Computed values

| Formula | System | Functional | Remark | Result |
|---|---|---|---|---|
| free-standing Hf0.5Zr0.5O2 slab (parent phase: tetragonal P42/nmc, orientation: (110), cation layers: 6) | indexed on a 3.6 × 3.6 × 5.2 Å cell, Hf and Zr in alternate planes, with 1 × (O added as a peroxide) on each face per 26 Å² cell | HSE06 on r2SCAN+rVV10 geometries | not checked against measurements; the bare film is only metastable; it may have no barrier to the lower form; only metastable | peroxide formation energy per added O, referenced to the clean slab and O2 (negative = exothermic) 0.020 eV; ionization energy shift with respect to the bare film (referenced to the bulk band edge, average of both faces) -0.20 eV |
| unsupported 6-cation-layer (010) slab cleaved from ferroelectric o-ZrO2 (Pca21) | polar axis c, with 2 HF taken up on each face per 27 Å² cell | r2SCAN+rVV10 | not checked against measurements; the bare film is only metastable | ΔE per adsorbed HF with respect to the clean film (negative when adsorption is favored) -2.464 eV |